SrC6 in Pm-3m, No. 221 by PET-OMat-S (machine-learned potential) => average volume per atom 10.2 Å3/atom
Li2MgGe in F-43m by PET-OMat-S (machine-learned potential) => average volume per atom 16.7 Å3/atom
AlPt8 in I4/mmm, No. 139, -1% axial strain in the [001] direction by vdW-DF-C09 => average volume per atom 14.9 Å3/atom
Pt5W in P4/mmm, No. 123 by PET-OMat-S (machine-learned potential) => average volume per atom 15.6 Å3/atom